Calculated properties

| crystal | symmetry | system | theory | remark | result | measured |
|---|---|---|---|---|---|---|
| SnGeSi4 | Imm2 | - | DFT (PBEsol) | - | formation energy 0.1 eV/atom | - |
| wolframite-type ScTaO4 | P2/c | (001) surface, 5.2 Å film | DFT (PBEsol) | - | electron affinity 3.9 eV | - |
| Cd$_3$Se$_3$TeZn | R3m, No. 160 | - | Stillinger-Weber (force field) | - | compression modulus 55 GPa | - |
| AlGaSe$_3$(010) slab | Cm, No. 8 | slab thickness = 5.7 Å | DFT (PBEsol) | - | average nearest-neighbor distance ⟨d$_{NN}$⟩ 2.379 angstrom; film thickness (nucleus to nucleus) 6.703 angstrom; shortest interatomic distance 2.324 angstrom | - |
| GeSi5N8 | I-4 | neutral Ge-on-Si antisite (site 2 of 2), 28-atom cell, from the pure elements | DFT (PBEsol) | doubtful: it includes the strain energy of another functional's geometry | energy of formation 2.4 eV | - |
| GaPSe$_4$(100) slab | I-4, No. 82 | slab thickness = 12.0 Å | HSE06@PBE | - | valence band maximum below the vacuum level 6.5 eV | - |
| Ga$_2$SeTe | P-6m2, No. 187 | P dopant on a Te site (PTe), substituted fraction x = 1/8 | SevenNet-0+D3(BJ) (machine-learned potential) | - | substitution energy 0.5 eV | - |
| Al$_3$As$_2$In$_3$N$_4$ | P3m1, No. 156 | neutral native Al interstitial (Al$_{\mathrm{i}}$), 36-atom supercell | r2SCAN meta-GGA | - | average DOS within approximately ±0.4 eV of the Fermi level 0.078 states/eV per atom | - |
| AsBi(100) slab | C2/m, No. 12 | slab thickness = 10.8 Å | DFT (PBEsol) | - | average DOS within approximately ±0.2 eV of the Fermi level 0.144 states/eV per atom | - |
| N$_8$Nb$_7$Ta | Pmm2, No. 25 | vanadium dopant on a Nb site (site 5 of 7), 14.3% V doping | DFT (PBEsol) | - | average DOS within approximately ±0.4 eV of the Fermi level 0.239 states/eV per atom | - |
| BiLiO$_3$(11-20) slab | R-3c, No. 167 | slab thickness = 10.8 Å | HSE06@PBE | - | computed band-gap energy 1.2 eV | bulk BiLiO3 (Pccn): optical gap = 1.7 eV (diffuse reflectance) |
| Ge$_2$Si$_3$Sn | Imm2, No. 44 | - | HSE06 hybrid DFT | - | computed band-gap energy 0.8 eV | - |
| MgO$_6$Sn$_2$Zn | R3, No. 146 | neutral Zn vacancy defect (VZn), 40-atom host supercell, chemical potentials taken from the elemental phases | SevenNet-0+D3(BJ) (machine-learned potential) | - | energy of formation 5.3 eV | - |
| monoclinic LiRbF₂ | C2/c, monoclinic | (001)-oriented surface, thickness t = 3.9 Å | HSE06@PBE | - | computed direct band gap 6.981 eV | - |
| BiSc3Se2Te3S | - | neutral Te vacancy (next to 3 Sc) in a sheet, 20-atom cell, from the pure elements | DFT-LDA | doubtful: it includes the strain energy of another functional's geometry | energy of formation 2.7 eV | - |
| tetragonal BiOI | P4/nmm | sheet, 2 layers | rev-vdW-DF2 | - | average nearest-neighbor distance ⟨d$_{NN}$⟩ 2.699 angstrom; thickness t measured between outermost atomic centres 15.45 angstrom; mean interlayer d-spacing 9.264 angstrom | - |